With BLYP, we obtain for Pb4SnSe5 (R-3m, #166) (remark: doubtful: the gap is so narrow that the bands may be crossed or inverted) a theoretical minimum direct band gap of 0.144 eV. With HSEsol, we obtain for the (110) surface of NaAgO (F-43m) (6.0 Å film) a theoretical minimum direct band gap of 1.381 eV. With DFT-HSE06, we obtain for HfSSe (P3m1, #156) a theoretical minimum direct band gap of 2.387 eV. With PBE0@PBE, we obtain for ordered CdS0.8Se0.2 (Imm2, #44) a theoretical minimum direct band gap of 2.521 eV. With r2SCAN+rVV10, we obtain for NaReO4 (I41/a) a theoretical minimum direct band gap of 3.847 eV. Calculations on GeBiSbTe4 (Pm, #6) with HSE06@PBE (remark: doubtful: the step to a band edge, which was taken from another method's bands, may not hold here) yield a theoretical minimum direct band gap of 0.486 eV. As measured, GeBiSbTe4 (trigonal, R-3m) has a band gap of 0.2 eV. With DFT-PBEsol, we obtain for the (010) surface of SnGe2Se3 (Cm) (8.0 Å film) a theoretical minimum direct band gap of 0.847 eV. Calculations on ordered MgS0.25Se0.75(11-20) surface (R3m, #160) (6.2 Å thick) with DFT (LDA) yield a theoretical minimum direct band gap of 2.635 eV.